Computed values

At the DFT-PBE level, NbMoCo<sub>6</sub> (P-6m2) (-0.75% uniaxial deformation along [0001]) shows a mean transverse strain of 0.182 %.
At the PBE+U level, Ag<sub>2</sub>Co<sub>2</sub>Si<sub>2</sub>O<sub>7</sub> (Ama2) shows a formation energy of -1.95 eV/atom.
According to DFT-PBE, InGaO<sub>3</sub> (R3c) (remark: without LO-TO splitting) has a highest zone-center phonon frequency of 607 cm-1.
At the Stillinger-Weber (force field) level, CdHg<sub>2</sub>Zn<sub>3</sub>Se<sub>6</sub> (Cm) shows a volume of 25.2 Å³/atom.
According to DFT-PBEsol, Gd2GeSi (Amm2) has a lattice constant a of 3.884 Å, a lattice constant b of 4.270 Å, a lattice constant c of 10.64 Å, a density of 7.813 g/cm³, a mean distance to the nearest neighbour of 2.759 Å and a shortest distance from Si to its first shell of neighbours of 2.556 Å.
According to DFT-PBEsol, L10 NiFe (P4/mmm) (+1.2% biaxial strain parallel to (001)) has a strain normal to the (001) plane of -1.182 %.
According to DFT-PBEsol, VPd<sub>3</sub>Ni<sub>2</sub>SiGe<sub>2</sub> (Pm) (-1.2% biaxial strain parallel to (001)) has a density of states within about 0.2 eV of the Fermi level of 0.656 states/eV per atom, a spin polarisation near the Fermi level of -16.04 %, a largest spin moment on one atom of 0.986 μB, an energy relative to the unstrained cell of 1.996 meV/atom and a mean in-plane stress, positive in tension of -2.067 GPa.
At the PW91 level, NaMoSO (R3m) (+1% biaxial strain in the (0001) plane) shows a density of states within about 0.2 eV of the Fermi level of 0.437 states/eV per atom and a mean Fermi velocity of 4.380 10⁵ m/s.
At the rVV10 level, Zr<sub>3</sub>Se<sub>4</sub>Te<sub>2</sub> (P3m1) shows a density of 5.601 g/cm³, a mean distance to the nearest neighbour of 2.770 Å, a lattice constant a of 3.880 Å, a lattice constant c of 19.21 Å and a mean distance from the Zr site to its 6 nearest neighbours of 2.796 Å.
At the DFT-r2SCAN level, AlB2-type LuB<sub>2</sub> (P6/mmm) (-1% biaxial strain parallel to (0001)) shows a density of states within about 0.2 eV of the Fermi level of 0.267 states/eV per atom, a mean Fermi velocity of 7.244 10⁵ m/s, an energy relative to the unstrained cell of 3.760 meV/atom and a mean in-plane stress, positive in tension of -4.851 GPa.
At the DFT-PBEsol level, CuPt-ordered InGaAs2 (R3m) shows a lattice constant a of 4.155 Å, a lattice constant c of 20.43 Å, a density of 5.454 g/cm³, a mean distance to the nearest neighbour of 2.499 Å, a shortest distance from Ga to its first shell of neighbours of 2.447 Å and a longest distance from Ga to its first shell of neighbours of 2.515 Å.
According to PET-OMAD-S (machine-learned potential), In<sub>2</sub>GaAlP<sub>4</sub> (P3m1) (P3m1-ordered, unlike-pair fraction 20%) has a volume of 22.8 Å³/atom.
According to DFT-PBEsol, Ti2W5 (Fmmm) (+2% uniaxial strain along [100], other dimensions held) has a mean distance to the nearest neighbour of 2.732 Å, a shortest distance from W to its first shell of neighbours of 2.719 Å and a longest distance from W to its first shell of neighbours of 2.757 Å.
At the DFT-PBE level, Hf2WTiO8 (C2/m) (+1.6% biaxial strain in the (010) plane, other dimensions held) (remark: doubtful) shows a density of states within about 0.4 eV of the Fermi level of 0.543 states/eV per atom.
At the PBE+D3(BJ) level, BaPbPI (Pmm2) shows a volume of 46.5 Å³/atom.
At the DFT-r2SCAN level, Sr<sub>2</sub>SnZrO<sub>6</sub> (P4/mmm) shows a formation energy of -3.01 eV/atom.
At the PBE+D3(BJ) level, Ti5S2Se8 (P-3m1) (on the lattice of Hf5S2Se8) (remark: doubtful) shows a density of states within about 0.4 eV of the Fermi level of 0.324 states/eV per atom.
According to DFT-PBEsol, TiCrC2 (R-3m) (-1.6% biaxial strain in the (0001) plane) has a volume of 8.7 Å³/atom.
According to DFT-PBE, Hf<sub>5</sub>Zr<sub>2</sub>N<sub>7</sub> (C2/m) (under 6 GPa) has a volume of 11.5 Å³/atom.
According to MACE-MPA-0 (machine-learned potential), alpha-Cr<sub>2</sub>O<sub>3</sub> (+1% biaxial strain parallel to (10-10)) has an energy relative to the unstrained cell of 2.073 meV/atom and a mean in-plane stress, positive in tension of 3.196 GPa.
At the DFT-PBE level, BaHfH<sub>6</sub> (R-3m) shows a density of states within about 0.2 eV of the Fermi level of 0.077 states/eV per atom.
According to GW (G₀W₀@PBEsol), CsCu3O2 (P-3m1) has a theoretical smallest direct gap of 2.464 eV.
At the PBE+D3(BJ) level, CuAsPCl (P3m1) shows a density of 4.671 g/cm³, a mean distance to the nearest neighbour of 2.461 Å, a lattice constant a of 3.559 Å, a lattice constant c of 6.641 Å and a mean distance from the As site to its 4 nearest neighbours of 2.527 Å.
According to DFT-PBEsol, Pb<sub>2</sub>SSe (P-3m1) has a formation energy of -0.42 eV/atom.